{"compound": "AgInSe2(110) [I-42d] with a Cu(110) [Fm-3m] overlayer", "method": "r2SCAN+rVV10", "shortest distance across [Å]": 2.43, "interface dipole [eV]": -0.262}
{"compound": "MnNi7", "space_group": "Fm-3m", "method": "r2SCAN", "largest atomic moment [μB]": 3.51, "magnetisation [T]": 1.15, "size of the spin polarisation at Fermi level [%]": 67, "lead of parallel spins over the best other order [meV per magnetic atom]": 87}
{"compound": "P41212 Ti5Si4(001) on I4/mmm Ba2SnO4(001)", "method": "r2SCAN+rVV10", "remark": "this method failed a lab check: work of separation", "work of separation [J/m²]": 1.65}
{"compound": "AlWO4(20-1) [C2/m] with a LiAlGe(110) [F-43m] overlayer", "method": "r2SCAN+rVV10", "work of separation [J/m²]": 1.08, "shortest distance across [Å]": 1.83, "interface dipole [eV]": -1.87}